{"formula": "Bi2Se3", "sg": "C2/m", "xc": "r²SCAN", "computed direct band gap [eV]": 1.43, "computed Eg^SOC [eV]": 0.75, "experiment": "Bi2Se3 (R-3m): band gap 0.29 eV; Bi2Se3 (rhombohedral, R-3m): band gap 0.3 eV (single crystal)"}
{"formula": "Tl2(C3H6)(B12H12)", "sg": "R3", "xc": "HSE06", "computed direct band gap [eV]": 5.80}
{"formula": "CuI6Li5", "sg": "#157", "xc": "HSE06", "computed direct band gap [eV]": 4.54}
{"formula": "AsF6K", "sg": "#147", "xc": "r2SCAN+rVV10", "computed direct band gap [eV]": 6.66}
{"formula": "Tl4SiS4", "sg": "Cc", "xc": "HSE06", "computed direct band gap [eV]": 2.68, "computed Eg^SOC [eV]": 2.20, "experiment": "Tl4SiS4 (phase not stated): band gap 2.2 eV"}
{"formula": "AgF4Na", "sg": "#12", "xc": "HSE06", "computed direct band gap [eV]": 3.75}
{"formula": "tetragonal S2Si", "sg": "#122", "xc": "HSE06", "computed direct band gap [eV]": 4.15}
{"formula": "CeF6K2", "sg": "#189", "xc": "HSE06", "computed direct band gap [eV]": 4.44}
{"formula": "MgRuSnTi", "sg": "#216", "xc": "HSE06", "computed direct band gap [eV]": 1.34}
{"formula": "PbGa2Br8", "sg": "C2/m", "xc": "HSE06", "computed direct band gap [eV]": 4.21}
{"formula": "AuCrS4", "sg": "#10", "xc": "HSE06", "computed direct band gap [eV]": 1.35}
{"formula": "K4P2Zn", "sg": "#166", "xc": "HSE06", "computed direct band gap [eV]": 1.70}
{"formula": "Li2MgH4", "sg": "I4/mmm", "xc": "HSE06", "computed direct band gap [eV]": 5.20}
{"formula": "Ag3SI", "sg": "R3", "xc": "r2SCAN+rVV10", "computed direct band gap [eV]": 1.41, "experiment": "Ag3SI (α, Im-3m): optical gap 1.47 eV (298 K, quenched, photoacoustic spectroscopy)"}
{"formula": "YAgS2", "sg": "I41md", "xc": "r²SCAN", "computed direct band gap [eV]": 2.51}
{"formula": "FNa3Se", "sg": "#221", "xc": "HSE06", "computed direct band gap [eV]": 3.53}
{"formula": "Cs2FH", "sg": "#123", "xc": "HSE06", "computed direct band gap [eV]": 4.67}
{"formula": "NiHfS2Br2", "sg": "R-3m", "xc": "HSE06", "computed direct band gap [eV]": 2.69}
{"formula": "Ca2CdO6W", "sg": "#14", "xc": "r²SCAN", "computed direct band gap [eV]": 3.47}
{"formula": "NbNdO6Ti", "sg": "#19", "xc": "HSE06", "remark": "4f levels left out", "computed direct band gap [eV]": 4.66}
{"formula": "Ca2ClP", "sg": "#166", "xc": "r2SCAN+rVV10", "computed direct band gap [eV]": 2.02}
{"formula": "F3NaSc", "sg": "#63", "xc": "r2SCAN+rVV10", "computed direct band gap [eV]": 1.19}
{"formula": "SnO2", "sg": "I4/m", "xc": "HSE06", "computed direct band gap [eV]": 3.85, "experiment": "SnO2 (rutile, P42/mnm): band gap 3.7 eV"}
{"formula": "GeO10UV2", "sg": "#15", "xc": "HSE06", "computed direct band gap [eV]": 3.63}